Q: What does DFT (r2SCAN) give for an O atom (bonded to 1 In, 1 Ga and 1 Zn at 1.88 to 2.06 Å) in amorphous InGaZnO4 of low density (4.75 g/cm³) (defect-free, quenched sample 5) (remark: such values missed their lab check; a learned potential made the glass)?
A: The C_Q (e²qQ/h) of ¹⁷O is 4.83 MHz and the ηQ is 0.63.